First-principles data

When NiPtCo2 (#139) is calculated with EAM (force field), the lowest zone-center optical phonon frequency (negative if imaginary) is 147.7 cm⁻¹.
We ran HISS on Al2ZnNi3(110) surface (#123) (slab thickness = 8.1 Å) and found that its mean density of states in a window of roughly ±0.2 eV centred on EF is 0.297 states/eV per atom.